Simulation summary

Ti5Rh3 in Im-3m, cobalt on the rhodium site, 1 in 12; rMS-RPBEl (remark: doubtful: it includes the strain energy of another functional's geometry); substitution energy 1.17 eV